Computed values

We ran HSE06 on cubic Cu4PtMg (F-43m) and found that its density of states within about 0.4 eV of the Fermi level is 0.272 states/eV per atom.
When monoclinic Al8RhRu3 (C2/m) is calculated with MS-PBEl, the density of states within about 0.4 eV of the Fermi level is 0.318 states/eV per atom.